[r²SCAN] RhAsSe [P213]: one-dimensional r.m.s. amplitude of vibration of rhodium atoms at 298 K = 0.055 Å, one-dimensional r.m.s. amplitude of vibration of arsenic atoms at 298 K = 0.060 Å, one-dimensional r.m.s. amplitude of vibration of selenium atoms at 298 K = 0.060 Å
[r²SCAN] CaLu2O4 [Cmcm, orthorhombic], at T = 300 K: phonon thermal conductivity = 6.9 W/mK, lattice thermal conductivity without isotope scattering = 6.9 W/mK, lattice thermal conductivity of a polycrystal with 100 nm grains = 5.1 W/mK, thermal diffusivity of the lattice = 2.7 mm²/s, C_V per unit volume = 2.56 MJ/(m³ K), heat-capacity-weighted anharmonic linewidth (% of frequency) = 2.2
[r²SCAN] Sr3PtO6 [R-3, rhombohedral]: net magnetic moment μ = 0.2 μB per atom
[r²SCAN] Gd3SbO7 [Cmcm, orthorhombic]: u_rms(O) along a at 298 K = 0.094 Å, u_rms(O) along b at 298 K = 0.084 Å, root-mean-square displacement of oxygen along the c axis at 298 K = 0.076 Å
[r2SCAN+rVV10] 2H-WSe2, at T = 300 K: median phonon group velocity (heat-carrying modes, κ_max direction) = 2.2 km s⁻¹, median lifetime of phonons carrying heat along the best-conducting direction = 48 ps
[r²SCAN] Ga-1212 Sr2EuCu2GaO7: average phonon frequency of the Sr atoms = 134 cm⁻¹, average phonon frequency of the Eu atoms = 135 cm⁻¹, average phonon frequency of the Cu atoms = 221 cm⁻¹, average phonon frequency of the Ga atoms = 246 cm⁻¹, average phonon frequency of the O atoms = 380 cm⁻¹
[r²SCAN] BaAl4O7 [Pnma, orthorhombic], at T = 300 K: phonon thermal conductivity = 2.1 W/mK, lattice thermal conductivity without isotope scattering = 2.2 W/mK, lattice thermal conductivity of a polycrystal with 100 nm grains = 2.1 W/mK, thermal diffusivity of the lattice = 1.0 mm²/s, C_V per unit volume = 2.07 MJ/(m³ K), heat-capacity-weighted anharmonic linewidth (% of frequency) = 3.4
[r2SCAN+SOC] Si2BAs [I-42d, tetragonal], holes (remark: The undoped crystal's own electrons and holes change the coefficient by 10 μV/K or more up to 10¹⁸ per cm³ at 300 K, up to 10¹⁹ at 600 K and up to 10²⁰ at 900 K, and the second set's often at heavier doping and lower temperature too. Those values hang on the gap, and on giving electrons and holes the same relaxation time. r2SCAN usually makes a gap too narrow. HSE06 gives these bands a gap of 0.58 eV): thermoelectric power (TEP) at 300 K with doping of 1e+18 per cubic centimetre = 417 uV/K, thermoelectric power (TEP) at 300 K with doping of 1e+19 per cubic centimetre = 264 uV/K, thermoelectric power (TEP) at 300 K with doping of 1e+20 per cubic centimetre = 122 uV/K, thermoelectric power (TEP) at 300 K with doping of 1e+21 per cubic centimetre = 41 uV/K
[r2SCAN+U] Ca2ScCrO6 [P2_1/c, monoclinic] (remark: has imaginary modes): most imaginary phonon frequency = -101 cm⁻¹
[r²SCAN] In3GaP4 [P-43m, cubic], at T = 300 K: phonon frequency at which cumulative κ_lat reaches 50% of the total = 52 cm⁻¹, phonon frequency at which cumulative κ_lat reaches 90% of the total = 94 cm⁻¹
[r²SCAN] Na2SiO3 [Cmc2_1, orthorhombic]: elastic stiffness constant C44 = 57.7 GPa, elastic stiffness constant C55 = 39.7 GPa, elastic stiffness constant C66 = 20.3 GPa
[r²SCAN] Ag2SiS3 [P2_1/c, monoclinic]: average on-site harmonic force constant for silver = 41 N/m, average on-site harmonic force constant for silicon = 295 N/m, average on-site harmonic force constant for sulfur = 154 N/m